When SbB7N8 (space group Amm2) (on the lattice of AlB7N8) is calculated with GGA-PBE (remark: doubtful), the near-Fermi-level density of states (DOS, window half-width ≈ 0.4 eV) is 0.200 states/eV per atom.
We ran GFN1-xTB (tight binding) on WS2 (tungsten disulfide) (space group Pa-3) (at 0.5 GPa) and found that its near-Fermi-level density of states (DOS, window half-width ≈ 0.4 eV) is 1.272 states/eV per atom and its enthalpy difference with respect to the R3m structure is 424.9 meV atom⁻¹.
When AlGaMn2 (space group Pmmm) (spins ferromagnetic) is calculated with RPBE, the near-Fermi-level density of states (DOS, window half-width ≈ 0.4 eV) is 0.557 states/eV per atom, the spin polarization ratio near the Fermi energy is -38.23 % and the highest spin moment of any atom is 2.584 Bohr magnetons.
When Al2FeBi3O9 (space group P4/mmm) is calculated with SCAN, the near-Fermi-level density of states (DOS, window half-width ≈ 0.4 eV) is 0.103 states/eV per atom and the spin polarization ratio near the Fermi energy is -21.79 %.
We ran GGA-PBEsol on NiPdPtFe9 (space group Amm2) (-4.5% biaxial strain in the (100) plane) and found that its near-Fermi-level density of states (DOS, window half-width ≈ 0.4 eV) is 1.158 states/eV per atom, its spin polarization ratio near the Fermi energy is -30.03 %, its highest spin moment of any atom is 2.585 Bohr magnetons and its avg. in-plane stress (+ = tension) is -8.137 GPa.
When W3MoSi8 (space group C2/m) (-1.5% uniaxial strain along [010]) is calculated with GGA-PBEsol, the near-Fermi-level density of states (DOS, window half-width ≈ 0.4 eV) is 0.130 states/eV per atom, the energy difference ΔE with respect to the unstrained lattice is 3.852 meV atom⁻¹ and the uniaxial tensile stress (negative in compression) is -6.041 GPa.
When Ga2NAs (space group Pm) (on the lattice of Ga2NP) is calculated with PBEsol+D3(BJ), the near-Fermi-level density of states (DOS, window half-width ≈ 0.4 eV) is 0.083 states/eV per atom.
When VTi5C6 (space group C2/m) is calculated with GGA-PBEsol, the near-Fermi-level density of states (DOS, window half-width ≈ 0.4 eV) is 0.249 states/eV per atom.
When Al8C3Sn3 (space group C2/m) (at 2.5 GPa) is calculated with r²SCAN (remark: doubtful), the near-Fermi-level density of states (DOS, window half-width ≈ 0.4 eV) is 0.228 states/eV per atom.
We ran SCAN on SnSi2 (space group C2/m) (-1% uniaxial strain along [001]) and found that its near-Fermi-level density of states (DOS, window half-width ≈ 0.4 eV) is 0.124 states/eV per atom.
We ran rev-vdW-DF2 on MoTaS2Se2 (space group P3m1) (+3% biaxial strain in the (0001) plane) (remark: doubtful: the average over energy may be far from the value at the Fermi level itself, and can even change the other way) and found that its near-Fermi-level density of states (DOS, window half-width ≈ 0.4 eV) is 0.382 states/eV per atom.
We ran GGA-PBEsol on AgIn5S8 (space group F-43m) (+2% biaxial strain in the (001) plane, other dimensions held) (remark: doubtful) and found that its near-Fermi-level density of states (DOS, window half-width ≈ 0.4 eV) is 0.044 states/eV per atom.